First-principles data

formula	space group	case	theory	result
C3 N3 Ti5 W1	P4mm, No. 99	-	PBEsol	K_0 304 GPa
Ca5 Se4 Te1	I4/m, No. 87	-2% biaxial strain parallel to (001)	r2SCAN+D3(BJ)-ATM	volume per atom 26.1 A^3/atom
Hg3ZnSTe3	R3m	+2.4% biaxial strain in the (11-20) plane	HISS	calculated E_g 0.67 eV
As2 Cs1 Mg4 P1	P4/mmm, No. 123	4.5 GPa	HISS	calculated smallest valence-to-conduction band gap at the same k-point 1.838 eV